Calculated properties

Formula & Symmetry & Case & Theory & Remark & Result \\
\hline
cubic TaC (tantalum carbide) & Fm-3m & Ar interstitial (Ar$_\text{i}$), competing low-energy geometry, Ar_C plus the kicked-out C in an off-lattice position, Ar coordination: 6 Ta + 6 C, d(Ar–nearest ideal C site) = 0.40 Å & r2SCAN & not checked against measurements; the small cell strains the interstitial, raising its energy & relative energy above the r2SCAN lowest-energy site, where Ar has 6 C and 6 Ta nearest neighbors and host C atoms are relaxed off their lattice sites, no ZPE 0.10 eV \\
tetragonal Ta (tantalum) & P4$_{2}$/mnm & H interstitial (H$_\text{i}$), alternative low-energy site, H coordinated by 4 Ta, 1.93 Å from the nearest ideal Ta position & RPBE on rescaled r²SCAN geometries & not checked against measurements & energy relative to the most stable r2SCAN site (H with 4 Ta neighbors) excluding zero-point energy 0.06 eV \\
cubic TiC (titanium carbide) & Fm-3m & He interstitial (He$_\text{i}$), competing low-energy geometry, He_C plus the kicked-out C in an off-lattice position, He coordination: 6 Ti + 4 C, d(He–nearest ideal C site) = 0.43 Å & r2SCAN & not checked against measurements & E − E$_{ref}$ (no ZPE, ref. = most stable site in r2SCAN, with He adjacent to 6 Ti + 4 C and host C moved off-lattice) 0.08 eV \\
cubic RuSi (ruthenium monosilicide) & Pm-3m & Br interstitial (Br$_\text{i}$), competing low-energy geometry, Br_Si plus the kicked-out Si in an off-lattice position, Br coordination: 8 Ru + 7 Si, d(Br–nearest ideal Si site) = 0.13 Å & RPBE on rescaled r²SCAN geometries & not checked against measurements; the small cell strains the interstitial, raising its energy & relative energy above the r2SCAN lowest-energy site, where Br has 2 Si and 4 Ru nearest neighbors and host Si atoms are relaxed off their lattice sites, no ZPE -0.05 eV \\
hexagonal WC (tungsten carbide) & P-6m2 & Br interstitial (Br$_\text{i}$), competing low-energy geometry, Br_C plus the kicked-out C in an off-lattice position, Br coordination: 6 W + 9 C, d(Br–nearest ideal C site) = 0.07 Å & PBEsol on rescaled r²SCAN geometries & not checked against measurements; the small cell strains the interstitial, raising its energy & E − E$_{ref}$ (no ZPE, ref. = most stable site in r2SCAN, with Br adjacent to 6 W + 9 C and host C moved off-lattice) 0.18 eV \\
tetragonal Al$_{3}$Ru$_{2}$ & I4/mmm & He interstitial (He$_\text{i}$), another low-energy site, He with 1 Al and 1 Ru neighbors, 1.14 Å from the nearest ideal Al lattice position & r²SCAN+rVV10 on rescaled r²SCAN geometries & not checked against measurements & energy relative to the most stable r2SCAN site (He with 2 Ru neighbors) excluding zero-point energy 0.18 eV \\
orthorhombic NiSi (nickel monosilicide) & Pnma & P interstitial (P$_\text{i}$), other low-lying configuration, P substitutes for an Si that moves to an Ni site, 5 Ni and 2 Si neighbours, Ni atoms off ideal positions, 0.29 Å from the nearest ideal Si site & RPBE on rescaled r²SCAN geometries & not checked against measurements; the lowest interstitial has a host atom off its site, which may take a high barrier to reach & E − E$_{min}$, E$_{min}$ being r2SCAN's most stable P site (5 Ni and 2 Si neighbours, one Si on an Ni site, host Ni off its ideal sites), without zero-point correction 0.12 eV \\
orthorhombic TiSi (titanium monosilicide) & Pnma & P interstitial (P$_\text{i}$), another low-energy site, P with 4 Ti and 2 Si neighbors, 1.85 Å from the nearest ideal Ti lattice position & PBEsol on rescaled r²SCAN geometries & not checked against measurements & energy above the r2SCAN ground-state configuration (P coordinated by 4 Ti and 4 Si, ZPE not included) 0.18 eV \\
tetragonal Nb$_{4}$N$_{3}$ & I4/mmm & F interstitial (F$_\text{i}$), another low-energy site, F with 6 Nb and 5 N neighbors, 1.90 Å from the nearest ideal Nb lattice position & r²SCAN+rVV10 on rescaled r²SCAN geometries & not checked against measurements; the lowest interstitial has a host atom off its site, which may take a high barrier to reach & E − E$_{ref}$ (no ZPE, ref. = most stable site in r2SCAN, with F adjacent to 6 Nb + 6 N and host N moved off-lattice) 0.18 eV \\
cubic HfC (hafnium carbide) & Fm-3m & Cl interstitial (Cl$_\text{i}$), competing low-energy geometry, Cl_C plus the kicked-out C in an off-lattice position, Cl coordination: 6 Hf + 6 C, d(Cl–nearest ideal C site) = 0.04 Å & r2SCAN & not checked against measurements & E − E$_{ref}$ (no ZPE, ref. = most stable site in r2SCAN, with Cl adjacent to 6 Hf + 2 C and host C moved off-lattice) 0.12 eV \\
trigonal Al$_{3}$Ni$_{2}$ & P-3m1 & N interstitial (N$_\text{i}$), another low-lying configuration, nitrogen surrounded by 4 aluminum and 1 nickel atoms, 1.58 Å from the nearest nickel position in the pristine host & RPBE on rescaled r²SCAN geometries & not checked against measurements; the lowest interstitial has a host atom off its site, which may take a high barrier to reach & ΔE vs. r2SCAN ground-state site (N coordinated by 4 Al, off-site host Ni), excl. ZPE 0.07 eV \\
Pt & Fm-3m & interstitial I, another low site, I next to 6 Pt, 1.97 Å from the nearest ideal Pt site & r²SCAN+rVV10 on rescaled r²SCAN geometries & not checked against measurements; run without spin, though r2SCAN would give the crystal moments; the small cell strains the interstitial, raising its energy & ΔE vs. r2SCAN ground-state site (I coordinated by 9 Pt, off-site host Pt), excl. ZPE -0.01 eV \\
orthorhombic MoN (molybdenum mononitride) & Pnma & S interstitial (S$_\text{i}$), competing low-energy geometry, S_N plus the kicked-out N in an off-lattice position, S coordination: 6 Mo + 7 N, d(S–nearest ideal N site) = 0.08 Å & RPBE on rescaled r²SCAN geometries & not checked against measurements; the small cell strains the interstitial, raising its energy & E − E$_{ref}$ (no ZPE, ref. = most stable site in r2SCAN, with S adjacent to 6 Mo + 7 N and host N moved off-lattice) 0.26 eV \\